Calculated properties

Zr2Ta4Ga3C3 (zirconium tantalum gallium carbide) (C2/c, No. 15) was studied in DFT-r2SCAN, where its orbital-resolved DOS at EF for Zr 4d (eV⁻¹ per Zr atom) equals 0.39, its orbital-resolved DOS at EF for Ta 5d (eV⁻¹ per Ta atom) equals 0.45, its orbital-resolved DOS at EF for Ga 4s (eV⁻¹ per Ga atom) equals 0.017, its orbital-resolved DOS at EF for Ga 4p (eV⁻¹ per Ga atom) equals 0.14 and its orbital-resolved DOS at EF for C 2p (eV⁻¹ per C atom) equals 0.059.
Rb3CeF6 (Fm-3m) was studied in r²SCAN+U, where its net magnetization equals 0.10 μ_B/atom.
NaH2AsO4·H2O (P212121) was studied in r²SCAN shifted to the HSE06 gap, where its refractive index na at 589 nm equals 1.56, its nb(589 nm) equals 1.58 and its c-axis refractive index at 589 nm equals 1.58. As measured, NaH2AsO4(H2O) (phase not stated) has a refractive index of 1.5535 (at 589 nm, anisotropic crystal). As measured, NaH2AsO4(H2O)1 (orthorhombic) has a refractive index of 1.5535 (at 589 nm).
Within DFT-r2SCAN, ScV6Ge6 (P6/mmm) is found to have an unscreened Drude plasma frequency ħω_p of 2.36 eV, a minimum principal-axis bare plasma energy ħω_p,min of 2.05 eV, a lowest plasmon excitation energy of 19.12 eV, an αs (opaque sample) of 45 %, a daylight transmittance of a 10 nm film of 27 % and a bandwidth of hyperbolic dispersion of 0.00 eV.